A freestanding sheet of InTe was studied in HSE06@PBE, where its conduction band minimum below the vacuum level equals 3.86 eV.